Calculated properties

the reaction CH3CH2CH2N(CH3)CH3* → CH3CHCH2N(CH3)CH3* + H* on Ni/Si-terminated NiSi(111) by optB88-vdW//rev-vdW-DF2 (remark: the same calculation in rev-vdW-DF2 missed its lab check) → Ea from the adsorbed reactant 1.35 eV, Ea,app (from the gas-phase reactant) -0.17 eV
Al [Fm-3m, no. 225], vacancy-mediated jump of one Ir solute atom into an adjacent vacant Al site, d = 2.83 Å, Δ(x, y, z) = (0, 0.5, 0.5) in fractional coordinates by r2SCAN (remark: not checked against measurements) → activation barrier for the jump 1.66 eV
monoclinic ZrO₂, C–Ta complex (C_O–Ta_Zr), charge -1, at a 4-fold site of O, C1 symmetry, local vibrational mode: the only one, mainly a stretch of Ta-C by r2SCAN → proportion of the vibrational mode's kinetic energy localised on the carbon of the defect 0.81
Au cluster with 4 atoms on Cu(100), lowest in energy among the heaped or upright isomers by r²SCAN+rVV10 → shortest Au-Au distance in the cluster 2.69 Å, distance to the nearest surface Cu atom 2.48 Å, total Bader charge of the cluster -0.98 e, cluster net spin magnetic moment from Hirshfeld analysis 0.0 μ_B, E_adh, frozen free-cluster reference (positive = bound) 8.70 eV
3R-MoS2 [R3m], interstitial Ru, with the pure elements as reservoirs by HSE06 (remark: a lower state may be missing; a hybrid suits this metal reservoir poorly; not checked against measurements) → energy of formation for net charge -2 with the electron chemical potential at the VBM 4.59 eV
gaseous NbO(NH2)2, name: diamidooxoniobium by CCSD(T)//ωB97X-D3(BJ) (remark: not checked against measurements) → vertical IE 7.29 eV, adiabatic IE 7.01 eV, vertical EA 0.63 eV, EA (adiabatic) 0.75 eV, E(neutral) − E(anion) at the anion's equilibrium geometry 0.72 eV
bare Pt(111) surface, one impact of a neutral 4 eV Xe atom, incidence angle 45° from the surface normal, impact parameters 1.59 and 1.69 Å to two top-layer Pt atoms, slab at 0 K, depth measured from the topmost host atom, positive inward by r²SCAN molecular dynamics (remark: one trajectory, not a mean) → total kinetic energy of the slab atoms after 431.3 fs 0.62 eV, total kinetic energy of the slab atoms after 473.3 fs 0.46 eV
wurtzite BeO [P6₃mc, no. 186], interstitial H, defect charge of +1 by r2SCAN (remark: such values missed their lab check) → initial-state O 1s core-level binding energy shift relative to the pristine crystal for an atom 1.0 Å from the defect center 2.22 eV, initial-state chemical shift of the O 1s binding energy with respect to the defect-free host, averaged over 3 atoms located 2.1 Å from the center of the defect 0.93 eV, initial-state chemical shift of the O 1s binding energy with respect to the defect-free host, averaged over 6 atoms located 2.8 Å from the center of the defect 0.59 eV, initial-state O 1s core-level binding energy shift relative to the pristine crystal for an atom 3.5 Å from the defect center 1.46 eV